Simulation summary

MgAl2Se4 [I-42m]
functional: r2SCAN
formation energy from the elements: -1.15 eV per atom

Hg2MgS3 [Cmc2_1]
functional: PET-OMAD-S (machine-learned potential)
softest optical mode frequency at q = 0 (negative if unstable): 24.39 1/cm
κ_l,avg (300 K): 0.644 W/mK
directionally averaged lattice thermal conductivity at 300 K without isotope scattering: 0.646 W/mK

Sn7Ge4Si [P3m1], biaxially strained by +2.4% in the (0001) plane
functional: PBEsol+D3(BJ)
density of electronic states g(E) within roughly 0.4 eV on either side of the Fermi level: 0.136 states/eV per atom

ordered Sr3Sn0.5Si0.5O [Fm-3m]
functional: PBEsol
remark: doubtful: the cell and its end members may not have kept one structure
mixing enthalpy with respect to Pm-3m Sr3SnO and Pm-3m Sr3SiO: 4.238 meV per atom

titanium(IV) telluride [P6_3mc], biaxially strained by +1.5% in the (0001) plane
functional: PBEsol+DMFT
largest persistent d-electron local moment in the paramagnet: 0.120 μ_B
largest instantaneous d-shell magnetic moment: 1.534 μ_B
m*/m_band: 1.161

CuZnLa2 [Amm2]
functional: HSE06
density of electronic states g(E) within roughly 0.2 eV on either side of the Fermi level: 0.858 states/eV per atom
mean Fermi velocity ⟨v_F⟩: 2.424 10⁵ m/s

InAuPd2 [P4/mmm]
functional: PBEsol+DMFT
largest persistent d-electron local moment in the paramagnet: 0.000 μ_B
largest instantaneous d-shell magnetic moment: 0.666 μ_B
m*/m_band: 1.015

SnCu4Mg [F-43m], biaxially strained by +1% in the (001) plane
functional: r2SCAN
softest optical mode frequency at q = 0 (negative if unstable): 75.62 1/cm